Computed values

## NbHfCN (space group R3m, #160), superlattice, 2/2 stacking
MACE-MPA-0 (machine-learned potential) results
cell volume per atom: 12 Å³ per atom

## Fe-Ru-Co-Ni compound FeRuCo2Ni2 (space group Pm, #6), superlattice, 1/1 stacking
MACE-MPA-0 (machine-learned potential) results
cell volume per atom: 12 Å³ per atom

## Fe-Mn-Pt-Pd compound Fe4MnPtPd2 (space group Pmmm, #47), superlattice, 2/2 stacking
PBE results
magnetic moment: 1.9 μB per atom

## tantalum niobium lead sulfide (TaNbPb2S4) (space group P-6m2, #187), superlattice, 1/1 stacking
PET-OMAD-S (machine-learned potential) results
maximum zone-centre vibrational frequency of the computational cell: 411.1 cm-1